DFT results

Crystal, System, Functional, Remark, Average DOS within approximately ±0.2 eV of the Fermi level [states/eV per atom], Strain energy [meV/atom], "σ_2D (uniaxial, tensile positive) [N/m]"
NbO2 (niobium dioxide), "isolated sheet, -1.6% uniaxial strain along the shortest lattice vector", r2SCAN, "doubtful: the cells may differ in a second way, such as a distortion that only some of them made, so their differences needn't come from the stated change", 0.461, -5.947, -1.220